Simulation summary

When an O atom (bonded to 1 In and 2 Ga; to 1 In, 2 Ga and 1 Zn without the defect; 2.85 Å from the defect) at an O vacancy holding one H (charge -1; as H on metal; the missing O was bonded to 1 In, 1 Ga and 2 Zn; nearest metals Ga at 2.0 Å, In at 2.1 Å, Zn at 2.3 Å, Zn at 2.4 Å and In at 3.6 Å) in amorphous InGaZnO4 (a-InGaZnO4) is calculated with DFT-r2SCAN (remark: such values missed their lab check; a learned potential made the glass; it may ionize in a larger cell; metals trap two of the electrons, and in HSE06 such forms are almost never as stable as charge +1), the ¹⁷O NMR quadrupolar coupling parameter C_Q is 5.19 MHz and the η (EFG) is 0.58.

We ran r2SCAN+rVV10 on a surface Mo atom (bonded to O and 10 Mo, and to Cl of the adsorbate; 1.1 Å below the adsorbate-free surface's top heavy atom; one of 4 alike) beside reacted Si2Cl6 (split into Cl4Si2 (on O) and 2 × Cl (on Mo)) on Mo(110) surface with a 1/2 ML (2×1) oxygen overlayer in threefold sites (coverage 0.89 per nm²) (remark: other products may be lower) and found that its Mo–O bond length is 2.03 Å, its minimum Mo–Mo bond length is 2.60 Å, its longest Mo-Mo bond distance is 3.23 Å and its d(Mo–Cl_ads) is 2.66 Å.

We ran PBE0-D3(BJ)//ωB97X-D3(BJ) on the post-reaction complex of the gas-phase protolysis Rh(CH2CHCH2)3 + HCOOH → Rh(CH2CHCH2)2(HCOO) + CH3CHCH2 (singlet) (remark: not checked against measurements) and found that its H − H(separated reactants) at 298 K is -46.9 kJ/mol.

We ran ωB97M-V//ωB97X-D3(BJ) on the gas-phase dissociative ionization e⁻ + AsMe2(SMe) → AsMe(SMe)⁺ + CH3 + 2 e⁻ (remark: not checked against measurements) and found that its thermodynamic threshold (T = 0 K) is 9.68 eV.

When gaseous La(OMe) (name: methoxolanthanum) is calculated with ωB97M-V//ωB97X-D3(BJ), the ΔE(singlet → triplet) excluding zero-point energy is 0.40 eV.

When the gas-phase dissociative electron attachment e⁻ + CH2FCH=CH2 → CH2FCHCH + H⁻ (parent molecule: 3-fluoropropene) is calculated with B2GP-PLYP-D3(BJ)//ωB97X-D3(BJ) (remark: not checked against measurements), the thermodynamic threshold (T = 0 K) is 4.18 eV.

When SiMe3(NHSiMe3) adsorbed on hydroxylated α-Al2O3(0001), with 15.3 bridging OH per nm² (coverage 0.73 per nm², intact) is calculated with rev-vdW-DF2//r2SCAN+rVV10 (remark: not checked against measurements), the energy of adsorption, negative when adsorption is favorable is -0.69 eV.

When N_Al in NiAl(110) (Al/Ni-terminated, site depth 4.2 Å) (N relaxes off the site) is calculated with rev-vdW-DF2, the vertical position of N above the clean surface's outermost atoms is -3.07 Å, the N off-centering distance is 2.12 Å, the distance from the nitrogen atom to its nearest nickel neighbor is 1.84 Å, the distance from the nitrogen atom to its nearest aluminum neighbor is 1.92 Å, the Bader charge on N is -1.91 e and the Δr_max (host atoms) is 0.51 Å.

When gaseous SiF3(OSiMe3) (name: trifluoro(trimethylsiloxy)silane) is calculated with ωB97X-D3(BJ), the Si–F interatomic distance (central atom to ligand) is 1.581 Å, the Si–O interatomic distance (central atom to ligand) is 1.586 Å, the smallest F-Si-F angle (at the central atom) is 107 degrees, the largest F-Si-F angle (at the central atom) is 108 degrees, the smallest F-Si-O angle (at the central atom) is 110 degrees and the largest F-Si-O angle (at the central atom) is 112 degrees.

We ran DFT-PBEsol on a single Co adatom on one layer of pseudomorphic Ni on Cu(100) (remark: the same calculation in r2SCAN+rVV10 missed its lab check on metal adatoms; the added element's arrangement is assumed) and found that its adsorption energy relative to the free atom (negative = bound) is -5.182 eV.

When missing O atom near the interface of amorphous Al2O3 with amorphous SiO2 (0.6 Å into the amorphous Al2O3 from interface 1, total charge +2, reaction: H in the O vacancy + H on a nearby anion → the vacancy + H2) is calculated with HSE06 + transition-state theory with a kT/h prefactor (remark: one path at one site in one model; the H2 is bound to the site; not checked against measurements), the log10 of the ZPE-corrected forward rate constant in s⁻¹ at 125 °C is 0.6 and the log10 of the ZPE-corrected forward rate constant in s⁻¹ at 400 °C is 5.9.

When one Pb atom on free-standing graphene with a divacancy rebuilt as three pentagons and three heptagons is calculated with RPBE on r2SCAN+rVV10 geometries (remark: the same calculation in r2SCAN+rVV10 missed its lab check), the −ΔE_ads at the most stable site, relative to the free atom is 1.52 eV, the energy at the penetration transition state, referenced to the free atom is 7.22 eV, the ΔE at the most stable site, relative to an adatom on the defect-free sheet is -1.55 eV and the energy difference between the penetration transition state and an adatom on the pristine sheet, positive if the transition state is higher is 7.20 eV.

We ran transition-state theory on HSE06-D3(BJ)//r2SCAN+rVV10 with a ωB97M-V cluster correction on the reaction O-H* + TiBr4 → O-TiBr3* + HBr (first ligand exchange) on SiO2(101) (α-cristobalite, 4.9 single silanols/nm²) (1.63 nm² cell) (remark: r2SCAN+rVV10 missed its lab check on barriers) and found that its log10 of the rate constant (s⁻¹) for reaction from the adsorbed state at 300 °C is 6.5 and its log10 of the rate constant (s⁻¹) for reaction from the adsorbed state at 400 °C is 7.3.

We ran DFT-r2SCAN on the C-C pair (C(N)–C(Si)) in beta-Si3N4 in P6_3/m (charge +3, on the N site with 3 Si at 1.73 to 1.74 Å) (remark: such values missed their lab check) and found that its initial-state N 1s core-level shift (ΔBE) from pristine bulk for one atom in the shell 3.1 Å from the defect center, ranked 2nd of the shell's 3 site classes by decreasing value is 1.35 eV, its initial-state N 1s core-level binding-energy shift relative to the perfect crystal (single atom 3.1 Å from the defect center, highest value among 3 inequivalent sites at that distance) is 1.77 eV, its Si 2p EB(defective) − EB(pristine) in the initial-state picture for an atom 3.1 Å from the defect centre is 1.83 eV, its silicon 2p initial-state core-level shift (CLS) in binding energy with respect to the pristine crystal, for the one atom with the lower value among 2 inequivalent types 3.2 Å from the center of the defect is 1.30 eV, its initial-state Si 2p core-level shift (CLS, binding-energy scale) from pristine bulk for one atom in the shell 3.2 Å from the defect center, higher in value of the shell's 2 site classes is 1.54 eV and its Si 2p EB(defective) − EB(pristine) in the initial-state picture for an atom 3.3 Å from the defect centre is 1.79 eV.

When SiHOH on a tetragonal MoSi2(110) surface terminated by both Mo and Si atoms is calculated with rev-vdW-DF2, the sum of net atomic Bader charges over the adsorbate is -0.29 e, the Δφ on adsorption at 1.25 nm² per adsorbate is -0.02 eV and the highest harmonic vibrational frequency of the adsorbate is 3712 1/cm.

When the F-H pair (F(i)–H(i)) in alpha-GaN (charge +1, spin 1/2, about C1 symmetry, nucleus: N with 1 H at 1.02 Å and 2 Ga at 1.89 to 1.90 Å, with the most spin) is calculated with DFT-HSE06 (remark: a lower, rearranged state exists), the smallest-magnitude principal value of the ¹⁴N hyperfine tensor is -4.34 MHz, the intermediate-magnitude principal value of the ¹⁴N hyperfine tensor is -4.97 MHz, the principal ¹⁴N hyperfine coupling constant of largest magnitude is 118 MHz and the core contribution to A_iso(¹⁴N) is -41.4 MHz.

We ran transition-state theory with Eckart tunneling on PW6B95-D3(BJ)//ωB97X-D3(BJ) on the gas-phase ligand exchange SiHCl3 + Al(N(CH3)2)3 → SiHCl2N(CH3)2 + Al(N(CH3)2)2Cl (remark: not checked against measurements; overstated, as the saddle lies below the reactants) and found that its log10 of the high-pressure-limit rate constant (cm³ molecule⁻¹ s⁻¹) at 100 °C is -13.4, its log10 of the high-pressure-limit rate constant (cm³ molecule⁻¹ s⁻¹) at 200 °C is -13.9, its log10 of the high-pressure-limit rate constant (cm³ molecule⁻¹ s⁻¹) at 300 °C is -14.2 and its log10 of the high-pressure-limit rate constant (cm³ molecule⁻¹ s⁻¹) at 400 °C is -14.3.

We ran r2SCAN+rVV10 on Sb_6/m-HfO2(-111) (clean surface) (lowest form found, unreacted with the surface) (remark: this method missed its lab check; a larger cell may hold a lower, longer shape) and found that its energy gain per atom on clustering of isolated adatoms (positive if clustering is favorable) is 1.34 eV, its detachment energy of one atom to an isolated adatom is 2.09 eV, its per-atom atomisation energy of the adsorbed cluster into gas-phase atoms, leaving the clean slab is 2.56 eV, its fragmentation energy into adsorbed clusters of 4 and 2 atoms is 1.04 eV and its fragmentation energy into adsorbed clusters of 3 and 3 atoms is 0.80 eV.

When the gas-phase dissociative ionization e⁻ + SnCp(OH) → SnCp⁺ + OH + 2 e⁻ is calculated with PBE0-D3(BJ)//ωB97X-D3(BJ) (remark: not checked against measurements), the thermodynamic threshold (T = 0 K) is 9.04 eV.

We ran CCSD(T)//ωB97X-D3(BJ) on the gas-phase ion-pair formation e⁻ + Co(O)H → CoO⁺ + H⁻ + e⁻ (remark: not checked against measurements; some of this molecule's thresholds have a large triples correction) and found that its thermodynamic threshold (T = 0 K) is 10.45 eV.

We ran HSE06 ΔSCF on r2SCAN geometries on interstitial O next to interstitial O in zinc-blende SiGe in F-43m (an ordered alloy, charge 0, atom: Si with 2 O at 1.61 to 1.62 Å and 2 Ge at 2.35 Å, 1.6 Å from the defect) (remark: such values missed their lab check; one k-point can split like atoms by about 0.3 eV; the frozen core may make Si's shifts 10 to 20% too large) and found that its change in silicon 2p binding energy from its perfect-crystal value is 0.62 eV.

We ran scalar-relativistic r2SCAN on an isolated Mo⁰–Bi⁰ atom pair (lowest electronic state found, head-on collision, by centre-of-mass energy) (remark: not checked against measurements; lacks spin-orbit coupling, which matters here) and found that its r_min at 1 eV is 2.113 Å, its r_min at 3 eV is 2.012 Å, its r_min at 10 eV is 1.822 Å, its r_min at 30 eV is 1.585 Å and its r_min at 100 eV is 1.276 Å.

We ran r2SCAN ΔSCF on B on C's site next to interstitial O in 4H-SiC in P63mc (4H polytype, charge +1, on the C site with 4 Si at 1.89 Å, atom: Si with 1 O at 1.76 Å and 3 C at 1.83 to 1.87 Å, 1.8 Å from the defect) (remark: such values missed their lab check; the frozen core may make Si's shifts 10 to 20% too large) and found that its Si 2p core-level shift relative to the same site in the perfect crystal is 1.42 eV, its Si 2p core-level shift with respect to the site-averaged pristine bulk value is 1.40 eV, its Si 2p initial-state CLS vs. the equivalent site in defect-free bulk is 1.28 eV and its core-hole screening component of the silicon 2p XPS chemical shift vs. the same crystallographic site in the defect-free crystal is 0.14 eV.

When gaseous RuMeF2 (name: difluoro(methyl)ruthenium) is calculated with PBE0-D3(BJ)//ωB97X-D3(BJ) (remark: not checked against measurements), the vertical ionization energy is 9.68 eV, the vertical electron affinity is 1.64 eV, the adiabatic electron affinity is 1.75 eV and the anion vertical electron detachment energy (VEDE) is 1.88 eV.

We ran DFT-PBEsol on Pca2₁ ZrO2 with 6.25% Sc on cation sites, compensated by vacancies on 1.56% of O sites ((001) film at +3% biaxial strain, one quasi-random Zr30Sc2O63 cell, uniform polarization reversal with oxygen crossing the cation planes, through Pbcm) (remark: not checked against measurements) and found that its ΔEsw (switching barrier) is 144.5 meV per formula unit, its reaction energy of polarization switching, E_final − E_initial, without dopant rearrangement is 2.1 meV per formula unit and its c-axis spontaneous polarization, half the polarization change on switching is 71.5 μC cm⁻².

When a single arsenic atom substituted into the tungsten lattice 1.5 Å beneath the (100) face (As relaxes off the site) is calculated with r2SCAN+rVV10 on rescaled rev-vdW-DF2 geometries (remark: the same calculation in rev-vdW-DF2 missed its lab check on pure metals; metastable, as the impurity lies over 1 eV lower away from the site), the substitution energy E_sub with AsH3 gas minus 3/2 H2 as the As reservoir and solid W as the W reservoir is 0.62 eV and the impurity segregation energy, E(this site) − E(same site type 4.6 Å deep) is -1.00 eV.

When Al in Fm-3m (in shear on (110) along [001], other stresses relaxed) is calculated with DFT-r2SCAN, the ΔV/V0 at shear strain γ = 1.4% is 0.0 %, the ΔV/V0 at shear strain γ = 3.5% is 0.1 %, the ΔV/V0 at shear strain γ = 7% is 0.5 %, the ΔV/V0 at shear strain γ = 10.5% is 1.2 %, the ΔV/V0 at shear strain γ = 14% is 2.1 % and the ΔV/V0 at shear strain γ = 17.5% is 3.3 %.

We ran transition-state theory on optB88-vdW//r2SCAN+rVV10 on the reaction RuCpEt(CO)2 → C9H9O2Ru* + H* (by C-H scission; RuCpEt(CO)2 = dicarbonyl(cyclopentadienyl)(ethyl)ruthenium) at a full inhibitor layer of butanethiol (bound by BuSH → C4H9S* + ½ H2; 5.7 per nm²), less one molecule per cell, on clean Ru(0001) surface (1.57 nm² cell, gas at 10 Pa) (remark: not checked against measurements; an unconfirmed saddle; with estimated vibrations) and found that its Arrhenius activation energy of the reaction from the adsorbed state at 250 °C is 1.42 eV, its log10 of the rate constant from the adsorbed state in s⁻¹ at 250 °C is -2.7, its log10(k_−1/s⁻¹) for the reverse step at 250 °C is 6.0 and its lg of the reactive collision probability at the surface at 250 °C is -13.9.

We ran r2SCAN+rVV10//rev-vdW-DF2 on the reaction CH3* → CH2* + H* on Ni-terminated δ-Ni2Si(100) (axes b < a < c) (remark: not checked against measurements) and found that its reaction energy E_rxn, non-interacting separate adsorbates is 0.48 eV.

We ran DFT-r2SCAN on Ir in Fm-3m (in shear on (111) along [-1-12], other stresses relaxed) and found that its initial shear modulus is 214 GPa.

When Ru on Hf's site at the coherent twin boundary through the cations on (111) in HfN in Fm-3m is calculated with RPBE on r2SCAN geometries (remark: not checked against measurements; the reference site may not be converged; a lower structure may be missing), the segregation energy at the site closest to the fault plane (negative = bound) is -0.022 eV.

We ran DFT-r2SCAN on the Ga-H pair (Ga(Hf)–H(i)) in ordered Hf0.5Zr0.5O2 in Pc (polar orthorhombic phase, Hf and Zr in alternate (001) planes, charge 0) (remark: such values missed their lab check) and found that its O 1s EB(defective) − EB(pristine) in the initial-state picture for an atom 1.2 Å from the defect centre is 1.33 eV, its oxygen 1s initial-state core-level shift (CLS) in binding energy with respect to the pristine crystal, for the one atom with the lower value among 2 inequivalent types 2.1 Å from the center of the defect is -0.36 eV, its initial-state O 1s core-level shift (CLS, binding-energy scale) from pristine bulk for one atom in the shell 2.1 Å from the defect center, higher in value of the shell's 2 site classes is -0.08 eV, its oxygen 1s initial-state core-level shift (CLS) in binding energy with respect to the pristine crystal, for the one atom with the lower value among 2 inequivalent types 2.5 Å from the center of the defect is -0.17 eV, its initial-state O 1s core-level shift (CLS, binding-energy scale) from pristine bulk for one atom in the shell 2.5 Å from the defect center, higher in value of the shell's 2 site classes is -0.05 eV and its O 1s EB(defective) − EB(pristine) in the initial-state picture for an atom 2.6 Å from the defect centre is 0.00 eV.